SrPtZn(101̄0) slab [No. 189], film 18.8 angstroms in thickness by PET-OMat-S (machine-learned potential) -> surface energy 0.66 J/m2
BaCuSF [No. 129] by SevenNet-0 (machine-learned potential) -> volume 19.5 Å³/atom
GaAlS₃, neutral gallium antisite on the aluminum site (Ga_Al) in a sheet, 20-atom supercell, referenced to the pure elements by r2SCAN meta-GGA -> defect formation energy 1.45 eV
LaNi₄Cu [No. 216], cobalt incorporated on the copper sublattice (Co_Cu), 1 out of 4 by DFT (PBEsol) -> density of states within about 0.4 eV of the Fermi level 1.147 states/eV per atom, spin polarisation near the Fermi level -25.37 %, net spin moment of the cell 4.602 μB, largest spin moment on one atom 1.894 μB
Ni₃Bi₂Se₂ [No. 12] by r²SCAN+rVV10 -> density of states within about 0.4 eV of the Fermi level 0.330 states/eV per atom
Sc4Pt3Ga [R-3m], In substituting for Ga, 1 in 4 by BEEF-vdW -> density of states within about 0.4 eV of the Fermi level 0.680 states/eV per atom
Ti2CuAl4 [R3m], (11-20) surface, 7.0 Å film by HSE06 hybrid DFT (remark: doubtful: it includes the strain energy of another functional's geometry) -> surface energy 1.35 J/m2
Al5InAs6 [P31m] by TASK -> hole mass (harmonic mean over directions) 0.355 m_e
Al3As2Sb [Pm], neutral Sb-on-As antisite (site 3 of 4), 48-atom cell, from the pure elements by DFT (PBEsol) -> defect formation energy 0.62 eV
wurtsalt ZnZrN2 [P3m1], (11-20) surface, 9.8 Å film by PET-MAD-S 1.6 (machine-learned potential) -> surface energy 1.60 J/m2
Cu2CdSiS4 [Pmn21], As substituting for Cu, 1 in 8 by r2SCAN meta-GGA -> substitution energy 2.84 eV
In₇As₂Sb₅ [No. 1], neutral arsenic antisite on the antimony site (As_Sb) (site 3 of 5), 42-atom supercell, referenced to the pure elements by r2SCAN meta-GGA -> defect formation energy -0.23 eV
YPdAl₅ [No. 123], neutral aluminum monovacancy (V_Al) (12-fold site), 28 atoms per supercell by DFT-LDA -> density of states within about 0.4 eV of the Fermi level 0.292 states/eV per atom
BaV₂O₆(010) slab [No. 12], film 7.5 angstroms in thickness by r2SCAN meta-GGA -> ionization energy 6.96 eV
Y2GeO5 [C2/c], As substituting for Ge, 1 in 4 by HSE06 hybrid DFT -> calculated widest gap near the Fermi level 2.533 eV, calculated gap between filled and empty levels 2.124 eV, net spin moment of the cell 1 μB, largest spin moment on one atom 0.231 μB
Mg2YSi2 [P2/m], Sb substituting for Si, 1 in 12 by HSE06 hybrid DFT (remark: doubtful: it includes the strain energy of another functional's geometry) -> substitution energy 0.29 eV
GeSi₅C₂(112̄0) slab [No. 156], film 8.4 angstroms in thickness by HSE06 hybrid DFT -> calculated band gap 0.35 eV
HfAuAg [No. 129] by rev-vdW-DF2 (remark: doubtful: it includes the strain energy of another functional's geometry) -> energy of formation -0.34 eV/atom
Fe₅Pt₂Pd₂Ni [No. 99] by SevenNet-0 (machine-learned potential) -> bulk modulus 157 GPa
W3Mo [P4/mmm], neutral Mo-on-W antisite (next to 4 Mo and 4 W), 32-atom cell by HSEsol -> density of states within about 0.4 eV of the Fermi level 0.355 states/eV per atom
η-Ti₄Ni₂O, sulfur incorporated on the oxygen sublattice (S_O), 1 out of 4 by DFT (PBEsol) -> substitution energy 3.68 eV
Cd₄ZnHg₃Se₄Te₄ [No. 8] by DFT (PBEsol) -> energy of mixing from CdZnSeTe and CdHgSeTe in the R3m structure -2.737 meV/atom
BaY₃Ru [No. 51] by DFT (PBEsol) -> density of states within about 0.2 eV of the Fermi level 0.871 states/eV per atom, shear modulus (Hill average) 22.03 GPa, Young's modulus (Hill average) 52.96 GPa, Poisson's ratio (Hill average) 0.202, longitudinal speed of sound in a polycrystal 3.330 km/s, transverse speed of sound in a polycrystal 2.034 km/s
TiVO₄(010) slab [No. 11], film 3.7 angstroms in thickness by HSE06 hybrid DFT -> ionization energy 6.50 eV
KBiSSe [R3m], (11-20) surface, 8.3 Å film by HSE12s -> ionization energy 4.86 eV
Sr₂IrGa₂ [No. 12] by HSE06 hybrid DFT -> calculated band gap 0.00 eV
YAsSe [Pnma], (010) surface, 7.7 Å film by DFT (PBEsol) -> surface energy 0.98 J/m2
K2NiF4-type Sr₂TiO₄(100) slab, film 3.9 angstroms in thickness by MS-B86bl -> ionization energy 3.94 eV
BaMgS2 [Pmmn] by r2SCAN meta-GGA -> energy of formation -2.05 eV/atom
Mn₃FeCoPd₂Ni [No. 12] by MACE-MPA-0 (machine-learned potential) -> bulk modulus 165 GPa
Pd3Au2AgSn6 [C2/m] by HISS -> density of states within about 0.4 eV of the Fermi level 0.280 states/eV per atom
ScHfAg, (001) surface slab, ~12 Å slab cut parallel to {001} of the tetragonal parent structure, with Y occupying the outermost Sc sites by DFT (PBEsol) -> work function 3.64 eV